Task: estimate the ωB97M(2)//PBE0-D3(BJ) result for the gas-phase reaction SiPh(OMe)3 + H2O → Si(OH)(OMe)3 + C6H6 (remark: not checked against measurements).
Answer: reaction enthalpy at 298 K -101.8 kJ/mol

Q: What does r²SCAN with half a core hole give for an O atom (of a hydroxyl; neighbours In at 2.27 Å (which has 6 O), In at 2.28 Å (6 O), In at 2.62 Å (6 O); H at 0.972 Å; 0.97 Å from the defect) at interstitial H (charge +1; as a hydroxyl; nearest metals In at 2.6 Å, In at 2.6 Å, In at 3.0 Å, Ga at 3.2 Å and In at 3.8 Å) in amorphous In-Ga-Zn oxide (In:Ga:Zn = 3:1:1) (1 eV broadening, energy scale calibrated to ZnO's measured peak) (remark: not checked against measurements; a learned potential made the glass)?
A: The peak cross-section of the O K-edge absorption (1st of 3 peaks) is 1.32 Mb, the peak cross-section of the O K-edge absorption (2nd of 3 peaks) is 1.23 Mb and the peak cross-section of the O K-edge absorption (3rd of 3 peaks) is 0.52 Mb.

Task: estimate the PBEsol ΔSCF on r²SCAN geometries result for the oxygen-hydrogen pair (Oᵢ–Hᵢ) in HZO (Pc, #7) (polar orthorhombic phase, Hf and Zr in alternate (001) planes, charge +1, on the O site with 2 Zr at 2.04 to 2.16 Å and 1 Hf at 2.13 Å, atom: O with 1 H at 0.97 Å, 2 Hf at 2.16 to 2.23 Å, 1 Zr at 2.39 Å and 1 O at 2.43 Å, 1.0 Å from the defect) (remark: such values missed their lab check).
Answer: core-level O 1s binding-energy shift (relative to the same site in the perfect crystal) 2.35 eV and core-level O 1s binding-energy shift (relative to the mean over O's sites in the perfect crystal) 2.12 eV

Q: What does scalar-relativistic r²SCAN give for an isolated neutral Ge–Rb atom pair (lowest electronic state found, unrestricted calculation)?
A: The expectation value of S² (0.7 Å apart) is 3.77, the expectation value of S² (0.8 Å apart) is 0.76, the expectation value of S² (0.9 Å apart) is 0.76, the expectation value of S² (1 Å apart) is 0.76, the expectation value of S² (1.1 Å apart) is 0.76 and the expectation value of S² (1.2 Å apart) is 0.76.